Simulation summary

HSE06@PBE predicts that a sheet of BAs has a calculated band-gap energy of 1.20 eV.
PBE+D3(BJ) gives trigonal ZnCdO2 [P3m1] ([0001] axis strained by +2%, remaining dimensions unchanged) a calculated band-gap energy of 0.00 eV.
HSE06@PBE predicts that monoclinic Zr2BiKO6 [C2/m] has a calculated band-gap energy of 4.09 eV.
GGA-PBE predicts that orthorhombic Nb3TaN4 [Pmm2] ((001) biaxial strain, ε = -2%) has a calculated band-gap energy of 0.00 eV.